Simulation summary

With r²SCAN, we obtain for a $\mathrm{In_{Sn}}$ center in Ag3 Au7 Sn2 (#10) (1-in-4 replacement) a substitution energy of -0.38 eV.

With r2SCAN+rVV10, we obtain for a $\mathrm{Mn_{Co}}$ center in Co2 Hf1 Si2 (#139) (1-in-10 replacement) a substitution energy of 0.85 eV.

Calculations on a $\mathrm{In_{Ti}}$ center in S6 Sn1 Ti2 (#162) (1-in-6 replacement) with rev-vdW-DF2 yield a substitution energy of 3.35 eV.

Calculations on a $\mathrm{Ir_{Lu}}$ center in M-type LuTaO$_{4}$ (#15) (1-in-4 replacement) with r²SCAN yield a substitution energy of 10.55 eV.

With HSE06, we obtain for a $\mathrm{Zr_{Hf}}$ center (10-fold site) in Ga2 Hf2 Pt1 (#12) (1-in-12 replacement) a substitution energy of -0.23 eV.

Calculations on a $\mathrm{Br_{O}}$ center in Ba2 La1 O6 Ru1 (#148) (1-in-18 replacement) with r²SCAN (remark: not the ground state) yield a substitution energy of 2.41 eV.

With PET-OMat-S (machine-learned potential), we obtain for a $\mathrm{Ir_{Mg}}$ center in Mg1 O2 (#205) (1-in-8 replacement) a substitution energy of 4.92 eV.

Calculations on S substituting for Cl in Cs4HClBr2 (P2/m) (1 in 4) with r2SCAN+D4 (remark: doubtful: it includes the strain energy of another functional's geometry) yield a substitution energy of 3.36 eV.

Calculations on a $\mathrm{P_{S}}$ center (site 5 of 5) in Hg1 S5 Se1 Zn5 (#156) (1-in-20 replacement) with LDA (remark: doubtful: it includes the strain energy of another functional's geometry) yield a substitution energy of 2.31 eV.

With TM, we obtain for a $\mathrm{Pt_{Nb}}$ center in Al1 Nb1 O6 Sr2 (#225) (1-in-4 replacement) (remark: doubtful: it includes the strain energy of another functional's geometry) a substitution energy of 9.29 eV.

Calculations on Pb substituting for Nb in δ′-NbN (P63/mmc) (1 in 18) with rev-vdW-DF2 (remark: doubtful: it includes the strain energy of another functional's geometry) yield a substitution energy of 6.85 eV.

With GGA-PBEsol, we obtain for a $\mathrm{Ga_{Ge}}$ center in Ag2 Ge1 Te3 (#9) (1-in-6 replacement) a substitution energy of -0.69 eV.

Calculations on a $\mathrm{Be_{Ge}}$ center (6-fold site) in γ-Ge$_{3}$N$_{4}$ (#227) (1-in-12 replacement) with HSE06 (remark: doubtful: it includes the strain energy of another functional's geometry) yield a substitution energy of 0.93 eV.

With GGA-PBEsol, we obtain for a $\mathrm{Nb_{Mo}}$ center in Ba2 Co1 Mo1 O6 (#225) (1-in-4 replacement) a substitution energy of -1.88 eV.

With r2SCAN+D3(BJ), we obtain for a $\mathrm{As_{Se}}$ center in Ir1 P1 S3 Se1 (#2) (1-in-6 replacement) a substitution energy of 1.02 eV.

With r²SCAN, we obtain for a $\mathrm{Bi_{Ti}}$ center in anatase TiO$_{2}$ (1-in-10 replacement) a substitution energy of 8.30 eV.

With HSE06, we obtain for a $\mathrm{Al_{B}}$ center (site 1 of 3) in B4 Mo2 Nb1 V1 (#38) (1-in-12 replacement) a substitution energy of 3.09 eV.

Calculations on a $\mathrm{O_{Se}}$ center in S2 Sb2 Se1 (#160) (1-in-7 replacement) with r2SCAN+D3(BJ) yield a substitution energy of -1.03 eV.

Calculations on a $\mathrm{Zn_{Cu}}$ center in CuAu-ordered CuAlSe$_{2}$ (#115) (1-in-8 replacement) with MS-B86bl (remark: doubtful: it includes the strain energy of another functional's geometry) yield a substitution energy of 1.52 eV.

Calculations on a $\mathrm{Cl_{Se}}$ center (next to 3 Zr) in Pt1 Se2 Te2 Zr1 (#156) (1-in-8 replacement) with LDA (remark: doubtful: it includes the strain energy of another functional's geometry) yield a substitution energy of -0.60 eV.

Calculations on Sc substituting for Bi (6-fold site) in BiO2 (P-1) (1 in 12) with PET-OMat-S (machine-learned potential) yield a substitution energy of -3.79 eV.

With r²SCAN, we obtain for a $\mathrm{Ru_{In}}$ center (site 2 of 6) in ordered In$_{0.75}$Al$_{0.25}$P$_{0.875}$Sb$_{0.125}$ (#160) (1-in-18 replacement) a substitution energy of 1.68 eV.

With r²SCAN, we obtain for a $\mathrm{P_{Mo}}$ center in tetragonal BaMoO$_{4}$ (1-in-4 replacement) a substitution energy of 1.31 eV.

With r2SCAN+rVV10, we obtain for a $\mathrm{La_{Mo}}$ center in layered hexagonal MgMoN$_{2}$ (1-in-8 replacement) a substitution energy of 6.02 eV.